Compound	Symmetry	System	Theory	Remark	Si-29 contact hyperfine constant [MHz]	²⁹Si dipolar hyperfine coupling T (A∥ = a_iso + 2T) [MHz]
diamond cubic silicon	Fd-3m	substitutional Se, charge +1, spin 1/2, about Td symmetry, nucleus: Si with 3 Si at 2.34 Å and 1 Se at 2.53 Å, with the most spin, mean of 4 alike	r2SCAN on HSE06 geometries	the isotropic part lacks core polarization	-32.5	-13.0